First-principles data

compound, space group, case, method, remark, result
Mo1 Nb1 Ti1, No. 74, -, PBEsol, -, "density of states within about 0.2 eV of the Fermi level 1.089 states/eV per atom; shear modulus (Hill average) 57.58 GPa; Young's modulus (Hill average) 155.9 GPa; Drude plasma energy (mean over directions) 4.607 eV; resistivity times mean free path, ρλ (mean over directions) 9.933 10⁻¹⁶ Ω m²; Poisson's ratio (Hill average) 0.354"
Ti2PtS4Se2, P3m1, -, LDA, -, density of states within about 0.2 eV of the Fermi level 0.288 states/eV per atom
Ag1 Al1 Cu1 Ir1, No. 216, at the lattice parameters of IrPdCuAl, r2SCAN+SOC, -, density of states within about 0.2 eV of the Fermi level 0.323 states/eV per atom
MoPt2-type WPt2, -, 4 GPa, HISS, -, density of states within about 0.2 eV of the Fermi level 0.393 states/eV per atom; mean Fermi velocity 7.387 10⁵ m/s
FeCr2S4 (iron chromium sulfide), No. 12, 12 GPa, r2SCAN, -, density of states within about 0.2 eV of the Fermi level 0.492 states/eV per atom
PtAgCu2, I4/mmm, -, r2SCAN, -, "density of states within about 0.2 eV of the Fermi level 0.257 states/eV per atom; mean Fermi velocity 9.340 10⁵ m/s; Drude plasma energy (mean over directions) 6.565 eV; Drude plasma energy (in the basal plane) 6.212 eV; Drude plasma energy (along c) 7.219 eV; resistivity times mean free path, ρλ (mean over directions) 10.90 10⁻¹⁶ Ω m²"
W2IrRh, Cmmm, -, PBEsol, -, "density of states within about 0.2 eV of the Fermi level 0.481 states/eV per atom; shear modulus (Hill average) 190.1 GPa; Young's modulus (Hill average) 481.4 GPa; Drude plasma energy (mean over directions) 7.194 eV; resistivity times mean free path, ρλ (mean over directions) 7.868 10⁻¹⁶ Ω m²; Poisson's ratio (Hill average) 0.267"
Au1 Li1 Nb1, No. 67, -, BLYP, doubtful: it relaxed to a cell whose proportions differ from the given one's by over 8%, density of states within about 0.2 eV of the Fermi level 0.582 states/eV per atom
Hf1 Si1 W1, No. 69, -, PBEsol, -, "density of states within about 0.2 eV of the Fermi level 0.637 states/eV per atom; shear modulus (Hill average) 118.5 GPa; Young's modulus (Hill average) 299.2 GPa; Drude plasma energy (mean over directions) 3.797 eV; resistivity times mean free path, ρλ (mean over directions) 14.27 10⁻¹⁶ Ω m²; Poisson's ratio (Hill average) 0.262"
Hf1 N1 Ta1, No. 156, at the lattice parameters of HfZrN, WC, -, density of states within about 0.2 eV of the Fermi level 0.262 states/eV per atom; mean Fermi velocity 4.046 10⁵ m/s
TiHf3, P4/mmm, -, N12-SX, -, density of states within about 0.2 eV of the Fermi level 1.086 states/eV per atom; mean Fermi velocity 4.315 10⁵ m/s
Co1 Mo2 Rh1, No. 47, uniaxial strain ∥ [001]: +2.4%, r2SCAN, -, "density of states within about 0.2 eV of the Fermi level 0.589 states/eV per atom; mean Fermi velocity 4.892 10⁵ m/s; energy relative to the unstrained cell 10.28 meV/atom; uniaxial stress, positive in tension 9.606 GPa"